[HSE06 on r2SCAN geometries] SiC (space group No. 186), C vacancy at the C-type core of the Frank partial of vacancy character, 4H polytype, b = 1/4[0001], u = ⟨11-20⟩, stacking-fault plane (0001), lowest-energy core model found, linear defect density 1 per 12.3 Å (remark: the same calculation in r2SCAN missed its lab check in Si; may include the metastable core's own relaxation): E_b to the dislocation (E_b > 0 attractive), E_F − E_VBM = 0.74 eV = 2.96 eV, E_b to the dislocation (E_b > 0 attractive), E_F − E_VBM = 2.27 eV = 4.58 eV
[HSE06 on r2SCAN geometries] Si (space group No. 227), Pd interstitial at the perfect screw (0°) dislocation, Burgers vector 1/2⟨110⟩, line along ⟨110⟩, core structure: glide set, reconstructed with a double period, one defect per 15.4 Å of line (remark: the same calculation in r2SCAN missed its lab check): E_b to the dislocation (E_b > 0 attractive), E_F − E_VBM = 0.22 eV = 1.14 eV, E_b to the dislocation (E_b > 0 attractive), E_F − E_VBM = 0.95 eV = 1.14 eV